LAK on r2SCAN geometries gives C2/m β-Ga2O3 with 2.5% Ta substitution on the Ga sublattice (9.5×10²⁰ dopants/cm³) (neutral dopant in a periodic supercell, site coordinated by 6 O, undoped r2SCAN lattice parameters, Cs site symmetry, without SOC) (remark: not checked against measurements) a mean energy of the minority-spin Ta d level in the conduction band relative to the VBM of 5.47 eV, a bottom of the Ta d level in the conduction band in the minority-spin channel, referenced to the valence band maximum of 5.22 eV, an E_top(Ta d, minority spin, in CB) − E_VBM of 5.79 eV, a minority-spin Ta d-level occupancy in the CB of 0.0 % and a localisation on Ta of the minority-spin Ta d level resonant in the conduction band of 64 %.